DFT results

When Sb_Ga in GaAl7N8 in #8 (atomically ordered alloy) is calculated with HSE, the d_NN(Sb–N) at q = +2 is 1.96 Å, the displacement of Sb from the lattice site in charge state +2 is 0.02 Å, the d_NN(Sb–N) at q = 0 is 2.05 Å, the displacement of Sb from the lattice site in charge state 0 is 0.04 Å, the d_NN(Sb–N) at q = -1 is 2.10 Å and the displacement of Sb from the lattice site in charge state -1 is 0.24 Å.